Ba2P7I (P21/m)
functional: r2SCAN
bulk modulus: 29 GPa

CoMn3Ge4 (R3), double counting: fixed, bands: r2scan, kelvin: 600
functional: r²SCAN+DMFT at 600 K with a fixed double counting, paramagnetic
calculated paramagnetic-phase band gap from dynamical mean-field theory: 0.0 eV
long-lived local magnetic moment (DMFT): 1.43 μB
largest equal-time local moment ⟨m_z²⟩^(1/2) from dynamical mean-field theory (DMFT): 2.39 μB

Cr2DySi2C (P4/mmm)
functional: PBEsol
heat of formation: -0.5 eV atom⁻¹

Sn7Ir5 (I4mm)
functional: r2SCAN
net magnetization: 0.0 μB per atom

ceria (CeO2)
functional: HSE06
calculated band-gap energy: 3.6 eV
expt.: band gap = 3.15 eV

MgAl2O4 spinel (Fd-3m)
functional: r²SCAN+rVV10
shear modulus G: 107 GPa
Young's modulus: 272 GPa
expt.: shear modulus = 108 GPa, Young's modulus = 273 GPa (ceramic)

Cs2SiS3 (C2/m), (11-1) surface
functional: r2SCAN
surface energy per unit area: 0.1 J m-2

VTaO4 (I41md)
functional: r2SCAN
shear modulus G: 108 GPa
Young's modulus: 280 GPa

Sr(OH)2 (Pnma)
functional: HSE06
calculated band-gap energy: 5.9 eV

CuCdGaS3 (C2221)
functional: HSE06 with spin-orbit coupling
calculated band-gap energy: 1.9 eV

InV2C (P63/mmc)
functional: r2SCAN
bulk modulus: 166 GPa

murashkoite (FeP), (010) facet
functional: r2SCAN
surface energy per unit area: 1.9 J m-2

TaMgLaCaO6 (Pc)
functional: HSE06
calculated band-gap energy: 5.9 eV

NiGeO2 (P21)
functional: r²SCAN+U
maximum local magnetic moment: 1.53 μB
magnetization: 0.00 T
FM stabilisation energy against the most favourable competing order: -34 meV per magnetic atom

VRe2O9 (Cmc21)
functional: r²SCAN+rVV10
bulk modulus: 37 GPa

Sc2CoP (Amm2)
functional: r2SCAN
cell volume per atom: 17 Å³ per atom

Nb3Ge (P42/n), (100) surface
functional: r2SCAN
surface energy per unit area: 2.3 J m-2

Fe3Si (Fm-3m)
functional: r2SCAN
remark: not an altermagnet
transport spin polarization for the optimal current direction: 0.00 %
maximal altermagnetic spin-splitting energy: 0.00 eV
mean altermagnetic spin-splitting energy ⟨ΔE⟩: 0.000 eV

GaNiSr2 (R3m)
functional: r²SCAN+rVV10
heat of formation: -0.3 eV atom⁻¹

TaNiSi (Pnma)
functional: r2SCAN
shear modulus G: 108 GPa
Young's modulus: 282 GPa

YK3Sb2O6 (P-3m1)
functional: HSE06
calculated smallest direct band-gap energy Eg,dir: 4.31 eV

Cs2B12I12 (R-3)
functional: r2SCAN
shear modulus G: 3 GPa
Young's modulus: 8 GPa

Os3Ta (Pm-3m), (111) facet
functional: r2SCAN
workfunction: 5.0 eV

purpurite (MnPO4)
functional: r²SCAN+U
net magnetization: 0.0 μB per atom